Calculated properties

According to LDA, the Cu-Co compound Cu2Co (P-3m1) has a volume of 10.7 Å³/atom.